DFT results

Crystal & Method & Remark & Result & experiment \\
\hline
PbZrO$_{3}$/SrHf$_{0.5}$Sn$_{0.5}$O$_{3}$ heterojunction, strained to SrZrO$_{3}$ (001) & a dielectric-dependent hybrid + SOC & this method failed a lab check: barrier for electrons & E$_{c}$(SrHf$_{0.5}$Sn$_{0.5}$O$_{3}$) - E$_{c}$(PbZrO$_{3}$) 1.541 eV & - \\
Hg0.625Cd0.375S0.125Te0.875/Hg0.6875Cd0.3125Se0.1875Te0.8125 on CdS0.1875Te0.8125(110) & HSE06 + SOC & - & E$_{c}$(Hg$_{0.6875}$Cd$_{0.3125}$Se$_{0.1875}$Te$_{0.8125}$) - E$_{c}$(Hg$_{0.625}$Cd$_{0.375}$S$_{0.125}$Te$_{0.875}$) -0.073 eV; E$_{v}$(Hg$_{0.625}$Cd$_{0.375}$S$_{0.125}$Te$_{0.875}$) - E$_{v}$(Hg$_{0.6875}$Cd$_{0.3125}$Se$_{0.1875}$Te$_{0.8125}$) -0.029 eV; calculated band gap E$_{g}$ of Hg$_{0.625}$Cd$_{0.375}$S$_{0.125}$Te$_{0.875}$ 0.161 eV; calculated band gap E$_{g}$ of Hg$_{0.6875}$Cd$_{0.3125}$Se$_{0.1875}$Te$_{0.8125}$ 0.060 eV & - \\
In$_{0.5625}$Ga$_{0.4375}$As/In$_{0.9375}$Ga$_{0.0625}$P heterojunction, strained to InP (001) & HSE06 + SOC & - & E$_{c}$(In$_{0.9375}$Ga$_{0.0625}$P) - E$_{c}$(In$_{0.5625}$Ga$_{0.4375}$As) 0.330 eV; E$_{v}$(In$_{0.5625}$Ga$_{0.4375}$As) - E$_{v}$(In$_{0.9375}$Ga$_{0.0625}$P) 0.434 eV; calculated band gap E$_{g}$ of In$_{0.5625}$Ga$_{0.4375}$As 0.601 eV; calculated band gap E$_{g}$ of In$_{0.9375}$Ga$_{0.0625}$P 1.365 eV & - \\
In$_{0.1875}$Al$_{0.8125}$Sb/In$_{0.0625}$Ga$_{0.9375}$As$_{0.1875}$Sb$_{0.8125}$ heterojunction, strained to InAs (001) & HSE06 + SOC & - & E$_{c}$(In$_{0.0625}$Ga$_{0.9375}$As$_{0.1875}$Sb$_{0.8125}$) - E$_{c}$(In$_{0.1875}$Al$_{0.8125}$Sb) -0.650 eV; E$_{v}$(In$_{0.1875}$Al$_{0.8125}$Sb) - E$_{v}$(In$_{0.0625}$Ga$_{0.9375}$As$_{0.1875}$Sb$_{0.8125}$) -0.201 eV; calculated band gap E$_{g}$ of In$_{0.1875}$Al$_{0.8125}$Sb 1.271 eV; calculated band gap E$_{g}$ of In$_{0.0625}$Ga$_{0.9375}$As$_{0.1875}$Sb$_{0.8125}$ 0.419 eV & - \\
Al$_{0.8125}$Ga$_{0.1875}$N/Al$_{0.6875}$Ga$_{0.3125}$N heterojunction, strained to AlN (0001) & HSE06 + SOC & - & E$_{c}$(Al$_{0.6875}$Ga$_{0.3125}$N) - E$_{c}$(Al$_{0.8125}$Ga$_{0.1875}$N) -0.202 eV; calculated band gap E$_{g}$ of Al$_{0.8125}$Ga$_{0.1875}$N 5.180 eV; calculated band gap E$_{g}$ of Al$_{0.6875}$Ga$_{0.3125}$N 4.797 eV & - \\
KTaO$_{3}$/KNbO$_{3}$ heterojunction, strained to LaGaO$_{3}$ (001) & a dielectric-dependent hybrid + SOC & this method failed a lab check: barrier for electrons & E$_{c}$(KNbO$_{3}$) - E$_{c}$(KTaO$_{3}$) -0.673 eV & - \\
LaAl0.75Sc0.25O3/PbTiO3 on PbTiO3(001) & a dielectric-dependent hybrid + SOC & this method failed a lab check: barrier for electrons & E$_{c}$(PbTiO$_{3}$) - E$_{c}$(LaAl$_{0.75}$Sc$_{0.25}$O$_{3}$) -2.498 eV & - \\
InP/CdS heterojunction, strained to InP (110) & HSE06 + SOC & this method failed a lab check: barrier for electrons & E$_{c}$(CdS) - E$_{c}$(InP) -0.207 eV & the interface of CdS with InP: conduction band offset 0.56 eV (in size, p-InP on N-CdS, C-V intercept) \\